With r2SCAN meta-GGA, we obtain for the (001) surface of cubic Ta4InSe4S4 (space group F-43m) (t_film = 10.4 Å) an average nearest-neighbour interatomic distance of 2.459 Å, a slab thickness between the outermost nuclei of 8.446 Å and a minimum nearest-neighbour distance of 2.326 Å.
With HSE06 hybrid DFT, we obtain for a neutral vacancy on the palladium sublattice (next to 8 Pd and 4 Y) in tetragonal CaYPd6 (space group P4/mmm) (32-atom supercell, referenced to the pure elements) (remark: doubtful: it includes the strain energy of another functional's geometry) a defect formation energy of 1.5 eV.
With SG4, we obtain for the (11-20) surface of trigonal Mg2HgZnTe4 (space group P3m1) (t_film = 11.2 Å) (remark: doubtful: it includes the strain energy of another functional's geometry) a surface energy per unit area of 0.2 J/m^2.
With GGA-PBEsol, we obtain for phosphorus replacing nitrogen in trigonal CrWCN (space group P3m1) (1 in every 9 substituted) a D(E) averaged from about 0.4 eV below to about 0.4 eV above E_F of 0.492 states/eV per atom.
With r2SCAN meta-GGA, we obtain for the (11-20) surface of hexagonal Hf4BiAsP2 (space group P-6m2) (t_film = 7.5 Å) a surface energy per unit area of 1.6 J/m^2.
Calculations on silicon replacing indium (site 1 of 2) in trigonal In2GaAl3P6 (space group P3m1) (1 in every 6 substituted) with MS1 (remark: doubtful: it includes the strain energy of another functional's geometry) yield a substitution energy E_sub of 0.9 eV.
With r2SCAN meta-GGA, we obtain for the (010) surface of orthorhombic W2Si (space group Fddd) (t_film = 6.3 Å) a surface energy per unit area of 2.8 J/m^2.
Calculations on bismuth replacing tellurium (site 1 of 2) in monoclinic Cd7S2Se3Te2 (space group Cm) (1 in every 6 substituted) with GGA-PBEsol yield a substitution energy E_sub of 1.7 eV.